First-principles data

With TASK on r2SCAN geometries, we obtain for F-43m AlSb with [Ge_Al] = 1.1×10²¹ cm⁻³ (6.25% of Al sites) (periodically repeated neutral impurity, at the pure host's r2SCAN+rVV10 lattice constants, SOC not included) (remark: not checked against measurements) a calculated mean energy of the minority-spin in-gap impurity band above the valence band maximum of 1.65 eV, a calculated minority-spin in-gap impurity band minimum (energy above the VBM) of 1.25 eV, a calculated energy from the top of the valence band to the top of the minority-spin impurity band within the bandgap of 1.77 eV, a minority-spin (↓) in-gap IB filling of 7 %, a percentage germanium character of the dopant-induced in-gap band in the minority spin channel of 22 % and a projection of the spin-down (minority) in-gap impurity band onto the atoms adjacent to Ge of 52 %. Calculations on P4̅m2 InAlP<sub>2</sub> with Ge at 3.4×10²⁰ cm⁻³ on 1.56% of P sites (neutral dopants arranged periodically in an ordered alloy, fixed undoped r2SCAN cell, without spin-orbit interaction) with r²SCAN (remark: not checked against measurements) yield a calculated mean energy of the minority-spin in-gap impurity band above the valence band maximum of 0.36 eV, a calculated minority-spin in-gap impurity band minimum (energy above the VBM) of 0.24 eV, a calculated energy from the top of the valence band to the top of the minority-spin impurity band within the bandgap of 0.52 eV, a minority-spin (↓) in-gap IB filling of 0.0 %, a percentage germanium character of the dopant-induced in-gap band in the minority spin channel of 25 % and a projection of the spin-down (minority) in-gap impurity band onto the atoms adjacent to Ge of 25 %.